Simulation summary

According to r2SCAN, Sr<sub>Y</sub> in bixbyite Y<sub>2</sub>O<sub>3</sub> (Wyckoff 8a site, 6-fold coordinated by O, mean neighbour distance 2.28 Å) has a QTAIM charge of the Sr atom with the defect in the +1 charge state of 1.58 e.